DFT results

LDA run on Rb2HgF6 (Fm-3m) finished: V/N = 15.8 Å3/atom
r2SCAN+D3(BJ) run on C13H10P4O5 (C2) finished: avg. 1NN shell distance (P site) = 1.444 angstrom
rVV10 run on C6H6Te6 (P21/c) finished: Hill-averaged shear modulus G_H = 5.37 GPa, polycrystalline Young's modulus (Hill) = 14.31 GPa, ν (Hill average) = 0.331
mTASK run on K2SBr3Cl3 (Fmm2) finished: calculated direct gap E_g,dir = 2.598 eV
HSE06 run on ordered La2Fe2Al0.5Ga0.5 (C2) finished: magnetization M = 0.97 μ_B/atom
r2SCAN run on V5CrMn6 (Immm) finished: unit cell dimension a = 4.027 angstrom, b lattice parameter = 5.687 angstrom, unit cell dimension c = 12.06 angstrom, volumetric mass density = 7.651 g/cc, mean distance to the closest neighbouring atom = 2.449 angstrom
r2SCAN run on AgTeS2 (Pmn21), -1% isotropic strain within the (010) plane finished: distance from Te to its farthest first-shell neighbor = 2.378 angstrom, out-of-plane strain ε_⊥ for the (010) orientation = 0.501 %
r2SCAN+D3(BJ) run on TiPt2Se3Te3 (P3m1) finished: volumetric mass density = 8.264 g/cc, mean distance to the closest neighbouring atom = 2.623 angstrom, unit cell dimension a = 3.802 angstrom, unit cell dimension c = 16.98 angstrom, mean distance d_avg of the 6 nearest atoms from the Ti site = 2.764 angstrom